Simulation summary

At the TASK on r²SCAN geometries level, Ge (Fd-3m) doped with 1.56 at.% substitutional Al (6.8×10²⁰ cm⁻³) (neutral dopants in a periodic supercell, undoped r2SCAN lattice parameters, without SOC, CBM taken at L) (remark: the same calculation in HSE06 missed its lab check) shows an increase in the optical gap ΔE_g,opt (undoped host, rigid bands, equal hole density) of 0.671 eV, a rigid-band optical mass of the undoped host at the same hole density of 0.267 m₀ and a rigid-band unscreened plasma energy of the pristine host at equal hole density of 1.88 eV.

At the rev-vdW-DF2 level, an ordered monolayer of the phosphonic acid C11H25O3P (R-PO(OH)2 → RPO3H* + ½ H2, R = undecyl) on bare W(110) surface (1-molecule cell, 3.54 molecules/nm²) (remark: this kind of calculation missed its lab check; such tilts were far too large) shows a tilt angle of the tails relative to the surface normal of 50 degrees.

At the r²SCAN+rVV10 level, the polar Pca2₁ phase of ZrO2 with 3.12 cat.% Sr and compensating vacancies on 1.56% of O sites (lattice-matched to the polar phase's (001) plane under +2% biaxial strain, own minimum-energy orientation, cation disorder from a single Zr31SrO63 SQS) (remark: not checked against measurements) shows a minimum pseudocubic lattice parameter of 5.010 Å, an intermediate pseudocubic lattice parameter of 5.167 Å and a longest pseudocubic axis of 5.387 Å.

According to RPBE//rev-vdW-DF2, the reaction Ir(acac)3* → Ir(acac)2* + acac* on Ir(111) precovered with 3.7 NH per nm² (1.61 nm² cell, acac: acetylacetonate) (remark: the search may have missed a lower arrangement of the layer; the clean surface was searched harder than the layer; it binds differently on the clean surface; the clean surface's value is doubtful) has a ΔE_TS relative to the clean surface (gas-phase reference for both) of 1.82 eV.